First-principles data

K₂SrSnS₄ (space group I-42m), biaxially strained by -4.5% in the (001) plane by r2SCAN -> strain perpendicular to the (001) plane 1.429 %
Al₃PAs₂ (space group I-4m2), biaxially strained by +2% in the (001) plane by r2SCAN -> strain perpendicular to the (001) plane -1.972 %
copper zinc tin sulphide (Cu₂ZnSnS₄) (space group I-4), biaxially strained by +1.2% in the (001) plane by r2SCAN -> strain perpendicular to the (001) plane -1.502 %
aluminium thiophosphate (AlPS₄) (space group I-4), biaxially strained by -3% in the (001) plane by r2SCAN -> strain perpendicular to the (001) plane 3.386 %